Calculated properties

a-Ga-Zn-O (cation ratio Ga:Zn = 1:1), O atom (bonded to 2 Ga and 1 Zn; 3.04 Å from the defect) at interstitial H (charge -1; as H on metal; nearest metals Zn at 1.6 Å, Zn at 1.8 Å, Ga at 3.1 Å, Ga at 3.2 Å and Zn at 3.3 Å) by r²SCAN (remark: such values missed their lab check; a learned potential made the glass; usually not the lowest form at this charge) => ¹⁷O quadrupolar coupling constant C_Q 4.11 MHz, asymmetry parameter η of the electric field gradient tensor 0.46
In-Ga-Zn oxide (amorphous, 1:3:6 metal atomic ratio), O atom (bonded to 2 Ga and 2 Zn; to 1 Ga and 3 Zn without the defect; 3.92 Å from the defect) at an O vacancy (charge +2; the missing O was bonded to 1 Ga and 3 Zn; nearest metals Zn at 2.0 Å, Zn at 2.0 Å, Ga at 2.2 Å, Zn at 2.8 Å and Ga at 3.0 Å) by HSE06 on r2SCAN geometries (remark: such values missed their lab check; a learned potential made the glass; includes a lasting rearrangement of the glass) => ¹⁷O quadrupolar coupling constant C_Q 1.97 MHz
a-In-Ga-O (cation ratio In:Ga = 1:2), O atom (bonded to 1 In and 2 Ga at 1.83 to 2.18 Å) (the higher in coupling of 2 such), melt-quench model no. 8, without defects by r2SCAN with semicore states (remark: such values missed their lab check; a learned potential made the glass) => ¹⁷O quadrupolar coupling constant C_Q 6.27 MHz
a-In-Zn-O (cation ratio In:Zn = 1:5), O atom (bonded to 2 In and 2 Zn at 2.01 to 2.32 Å), melt-quench model no. 4, without defects by r2SCAN with semicore states (remark: such values missed their lab check; a learned potential made the glass) => ¹⁷O quadrupolar coupling constant C_Q 3.54 MHz